DFT results

formula & space group & system & method & result \\
\hline
Rb₂NaSmCl₆ & Fm3̄m & - & SCAN+rVV10 & formation energy -2.29 eV/atom \\
Li₂MgCdN₂ & R3m & at the lattice parameters of Li₂MgZnN₂ & GGA-PBEsol & hole mass (harmonic mean over directions) 0.516 m_e \\